Simulation summary

DFT-PBE run on Ge1 Si1 W1 (Cm) finished: DOS within ~0.2 eV of EF = 0.183 states/eV per atom
DFT (LDA) run on C2 Ca1 In2 (P2/m), on the lattice of CaGa2C2 finished: DOS within ~0.2 eV of EF = 0.336 states/eV per atom
PBE+D4 run on Au1 Ca2 Ga1 O4 (P4/mmm) finished: DOS within ~0.2 eV of EF = 0.147 states/eV per atom
DFT (LDA) run on Hf1 N3 Ti1 Zr1 (P3m1), +2.4% biaxial strain in the (0001) plane finished: DOS within ~0.2 eV of EF = 0.366 states/eV per atom
r2SCAN+rVV10 run on B4N2AsP (P1), -1% uniaxial strain along [001] finished: DOS within ~0.2 eV of EF = 0.113 states/eV per atom
DFT-PBE run on CuInO2 (P4/mmm), at 12 GPa finished: DOS within ~0.2 eV of EF = 0.267 states/eV per atom, mean Fermi velocity ⟨vF⟩ = 6.183 10⁵ m/s
revPBE+SOC run on GaSb (P4/mmm) finished: DOS within ~0.2 eV of EF = 0.457 states/eV per atom
DFT-PBE run on GdCo5 (P6/mmm), -4.5% uniaxial strain along [0001] finished: DOS within ~0.2 eV of EF = 1.674 states/eV per atom, spin polarization near the Fermi level = -77.78 %, max. atomic spin moment ms = 6.639 μ_B, strain energy per atom = 14.41 meV/atom, uniaxial stress σ (positive in tension) = -6.552 GPa
rVV10 run on S2 Se2 Sn1 Ti1 (P3m1) finished: DOS within ~0.2 eV of EF = 0.527 states/eV per atom
DFT-PBE run on Cu1 Ir1 (P-6m2), -2.25% uniaxial strain along [1-100] finished: DOS within ~0.2 eV of EF = 1.163 states/eV per atom, mean Fermi velocity ⟨vF⟩ = 3.116 10⁵ m/s
DFT-PBE run on Si2 Ta1 V1 (Pmmm), at 20 GPa finished: DOS within ~0.2 eV of EF = 0.581 states/eV per atom
DFT (LDA) run on ε-Cu3Sn (Pmmn), +1.5% biaxial strain in the (001) plane finished: DOS within ~0.2 eV of EF = 0.252 states/eV per atom, strain energy per atom = 2.800 meV/atom, average in-plane stress (tensile positive) = 2.238 GPa
DFT-PBEsol run on Ir1 Mo1 (R-3m), +4.5% biaxial strain in the (0001) plane finished: DOS within ~0.2 eV of EF = 0.883 states/eV per atom, mean Fermi velocity ⟨vF⟩ = 5.869 10⁵ m/s, strain energy per atom = 110.7 meV/atom, average in-plane stress (tensile positive) = 25.04 GPa
AM05 run on As1 Ga1 In2 Li4 (R-3m) (remark: doubtful) finished: DOS within ~0.2 eV of EF = 0.307 states/eV per atom
DFT (r2SCAN) run on Ca3 In1 (Fm-3m), +1.5% biaxial strain in the (111) plane finished: DOS within ~0.2 eV of EF = 0.655 states/eV per atom, mean Fermi velocity ⟨vF⟩ = 4.384 10⁵ m/s, strain energy per atom = 3.061 meV/atom, average in-plane stress (tensile positive) = 0.954 GPa
DFT-PBE run on Al1 Ge1 Zn1 (P4mm) finished: DOS within ~0.2 eV of EF = 0.400 states/eV per atom, mean Fermi velocity ⟨vF⟩ = 11.06 10⁵ m/s
optB88-vdW run on Ge1 Pt2 Si1 (Pmc21), +1.5% biaxial strain in the (001) plane finished: DOS within ~0.2 eV of EF = 0.265 states/eV per atom
DFT-PBEsol run on Pt1 Rh1 Ru2 (P2/m), at 5 GPa finished: DOS within ~0.2 eV of EF = 1.158 states/eV per atom, mean Fermi velocity ⟨vF⟩ = 4.665 10⁵ m/s
PBE+SOC run on Ge (P63/mmc) finished: DOS within ~0.2 eV of EF = 0.443 states/eV per atom
DFT (r2SCAN) run on HfMoN2 (P-6m2), +0.8% uniaxial strain along [1-100] finished: DOS within ~0.2 eV of EF = 0.405 states/eV per atom
MS2 run on Au1 Ga1 Mg1 (P-62m), +1% biaxial strain in the (11-20) plane finished: DOS within ~0.2 eV of EF = 0.298 states/eV per atom
LAK run on Cu5 Ir1 Mo1 Ti3 (Amm2), at 8 GPa finished: DOS within ~0.2 eV of EF = 0.621 states/eV per atom
MS2 run on beta1-NiZn (P4/mmm) finished: DOS within ~0.2 eV of EF = 0.317 states/eV per atom, mean Fermi velocity ⟨vF⟩ = 7.193 10⁵ m/s
DFT-PBE run on Ge1 Pt4 Si1 (C2/m), at 6 GPa finished: DOS within ~0.2 eV of EF = 0.244 states/eV per atom
DFT-PBE run on CoAl2 (P-3m1) finished: DOS within ~0.2 eV of EF = 0.604 states/eV per atom, mean Fermi velocity ⟨vF⟩ = 4.626 10⁵ m/s, spin polarization near the Fermi level = -9.39 %, max. atomic spin moment ms = 0.591 μ_B
DFT-PBE run on Ag1 Nb1 (Pmma), on the lattice of MoAg finished: DOS within ~0.2 eV of EF = 0.579 states/eV per atom, mean Fermi velocity ⟨vF⟩ = 4.786 10⁵ m/s
DFT-PBEsol run on Ni1 Pt3 (Pm-3m), on the lattice of Fe3Ni finished: DOS within ~0.2 eV of EF = 1.285 states/eV per atom, spin polarization near the Fermi level = -26.39 %, max. atomic spin moment ms = 0.378 μ_B
DFT-PBEsol run on N3 Ti2 Zr1 (P-3m1), at 2.5 GPa finished: DOS within ~0.2 eV of EF = 0.351 states/eV per atom
PBE+D3(BJ) run on Hf1 Mo1 S4 (Pm), on the lattice of WMoS4 finished: DOS within ~0.2 eV of EF = 0.494 states/eV per atom
SCAN run on Mo1 W2 Zr1 (P2/m), at 10 GPa finished: DOS within ~0.2 eV of EF = 0.714 states/eV per atom, mean Fermi velocity ⟨vF⟩ = 5.321 10⁵ m/s
DFT (r2SCAN) run on Ge2 Si4 W3 (Cm), +0.75% biaxial strain in the (001) plane finished: DOS within ~0.2 eV of EF = 0.097 states/eV per atom, strain energy per atom = 2.429 meV/atom, average in-plane stress (tensile positive) = 3.718 GPa
LAK run on Cu1 Fe2 Ni1 (P3m1) finished: DOS within ~0.2 eV of EF = 0.636 states/eV per atom, mean Fermi velocity ⟨vF⟩ = 3.709 10⁵ m/s, spin polarization near the Fermi level = -61.06 %, max. atomic spin moment ms = 2.912 μ_B